Cs_ad on free-standing ML h-BN by rev-vdW-DF2 (remark: a further charge may be stable) => most stable charge with Fermi level in mid gap 1 e